Al₃Y (P6₃/mmc, #194), random substitution of aluminum by yttrium, 6.2 per 100 lattice sites, or 8% of the Al sites, atoms at rest, averaged over directions / LDA + Kubo-Greenwood on PBEsol geometries / residual (zero-temperature) resistivity: 124 μΩ cm / specific residual resistivity of the defects ρ_0/c: 20 μΩ cm per % of sites
CoAl (Pm-3m, #221), O atoms dispersed at random in the lattice interstices, 6.1 per 100 lattice sites, begun with parallel moments, atoms at rest, averaged over directions, two spin channels in parallel / PBEsol + Kubo-Greenwood (remark: not checked against measurements; spin mixing could raise it; the interstitials may not be on their most stable site; another site could change it twofold or more; not fully relaxed) / residual (zero-temperature) resistivity: 167 μΩ cm / specific residual resistivity of the defects ρ_0/c: 27 μΩ cm per % of sites